Simulation summary

| crystal | symmetry | case | method | remark | result | measured |
|---|---|---|---|---|---|---|
| rock-salt ZrN | - | - | AM05 | - | heat of formation -2.1 eV atom⁻¹ | formation enthalpy -365.5 kJ/mol (B1) |
| IrGe | Pnma | - | r2SCAN | - | density of states within about 0.4 eV of the Fermi energy 0.486 states/eV per atom | - |
| rhombohedral Sn₃Te₄ | #166 | neutral Neᵢ, 28-atom supercell | vdW-DF2 | doubtful | density of states within about 0.4 eV of the Fermi energy 0.672 states/eV per atom | - |
| tetragonal PdAu₁₂Ag₃ | #123 | neutral Hᵢ, 32-atom simulation cell, with respect to the elemental phases | PBEsol | - | defect formation enthalpy ΔHf 0.4 eV | - |
| cubic Ru₃Sn₇ | #229 | Sb_Sn (4-fold site), site fraction 1/28 | PBEsol | - | calculated HOMO-LUMO energy gap ΔEHL 0.000 eV | - |
| rhombohedral SrIrZnSn | #160 | Pb_Sn, site fraction 1/8 | PBEsol | - | density of states within about 0.4 eV of the Fermi energy 0.460 states/eV per atom | - |
| hexagonal Zr₁₀Ga₃Bi₃ | #189 | neutral V_Zr (next to 2 Bi, 3 Ga and 10 Zr), 32-atom supercell | HSE06 | - | density of states within about 0.4 eV of the Fermi energy 0.470 states/eV per atom | - |
| WZ InP | - | Re_In, site fraction 1/18 | HSE06 | - | unit-cell parameter a 4.145 Å; length of lattice vector c 6.804 Å; average of the 4 shortest interatomic distances from the doping site 2.322 Å; per-atom volume change ΔV/V0 -1.439 % | - |
| (110)-oriented tetragonal TaPt₂ surface | #139 | t_film = 7.2 Å | MACE-MPA-0 (machine-learned potential) | - | γ_surf 1.7 J/m^2 | - |
| monoclinic La₂Ni₃Ga₂ | #11 | Al_Ga, site fraction 1/8 | MACE-MPA-0 (machine-learned potential) | - | substitution energy E_sub 0.0 eV | - |
| (10-10)-oriented hexagonal YNiSn surface | #189 | t_film = 18.7 Å | HSE06 | - | calculated energy gap 0.0 eV | - |
| B2CS | I-42d | (110) surface, 7.3 Å film | HSE06 | - | calculated energy gap 1.4 eV | - |